Calculated properties

formula; system; theory; remark; binding energy (positive if bound) relative to 2 separate atoms of interstitial H 8.6 Å into the Si0.25Ge0.75 (Fermi level at the VBM of Si0.25Ge0.75) [eV]; binding energy (positive if bound) relative to 2 separate atoms of interstitial H 8.6 Å into the Si0.25Ge0.75 (Fermi level at mid-gap of Si0.25Ge0.75) [eV]; binding energy (positive if bound) relative to 2 separate atoms of interstitial H 8.6 Å into the Si0.25Ge0.75 (Fermi level at the CBM of Si0.25Ge0.75) [eV]
O vacancy with added 2 H near the interface of SiO2 on relaxed Si0.25Ge0.75(001); 0.0 Å deep in a-SiO₂, measured from interface 1; hybrid DFT (HSE06); "one site in one model; not checked against measurements"; 2.29; 2.86; 2.02